- BaCu2Se3 (P21/m): r2SCAN meta-GGA wavelength (dip in reflectance) 410 nm, reflectance (dip in reflectance) 19 %
- Sc2NiIr (P4/mmm, tetragonal): r2SCAN meta-GGA wavelength (dip in reflectance) 470 nm, reflectance (dip in reflectance) 32 %
- YPdSi (Pmmn, orthorhombic): r2SCAN meta-GGA wavelength (dip in reflectance) 510 nm, reflectance (dip in reflectance) 44 %
- LiSmSn2 (Cmcm, orthorhombic): r2SCAN meta-GGA wavelength (dip in reflectance) 460 nm, reflectance (dip in reflectance) 49 %
- AuGaCl5 (C2/c, monoclinic): r2SCAN+rVV10 wavelength (dip in reflectance) 500 nm, reflectance (dip in reflectance) 8 %
- BaPd5Al2 (Immm): r2SCAN meta-GGA wavelength (dip in reflectance) 510 nm, reflectance (dip in reflectance) 52 %
- Sr2Zn3SnGe4 (P-4m2, tetragonal): r2SCAN meta-GGA wavelength (dip in reflectance) 490 nm, reflectance (dip in reflectance) 55 %
- ScRh2PtB (P4/mmm, tetragonal): r2SCAN meta-GGA wavelength (dip in reflectance) 620 nm, reflectance (dip in reflectance) 54 %
- TaPd5Al4 (P4/mmm, tetragonal): r2SCAN meta-GGA wavelength (dip in reflectance) 460 nm, reflectance (dip in reflectance) 29 %
- La2Ni3Ru (R-3m): r2SCAN meta-GGA wavelength (dip in reflectance) 520 nm, reflectance (dip in reflectance) 53 %
- YbCr2Al20 (Fd-3m): r2SCAN meta-GGA wavelength (dip in reflectance) 450 nm, reflectance (dip in reflectance) 65 %
- DyPtIn (P-62m, hexagonal): r2SCAN meta-GGA wavelength (dip in reflectance) 720 nm, reflectance (dip in reflectance) 44 %
- Ba3Cu2P4 (C2/m): r2SCAN meta-GGA wavelength (dip in reflectance) 630 nm, reflectance (dip in reflectance) 33 %
- YbCuGa3 (C2/m, monoclinic): r2SCAN meta-GGA wavelength (dip in reflectance) 420 nm, reflectance (dip in reflectance) 50 %
- La2YAl2 (P4/mbm, tetragonal): r2SCAN meta-GGA wavelength (dip in reflectance) 620 nm, reflectance (dip in reflectance) 47 %
- V6Ga2C (I4/mmm): r2SCAN meta-GGA wavelength (dip in reflectance) 480 nm, reflectance (dip in reflectance) 50 %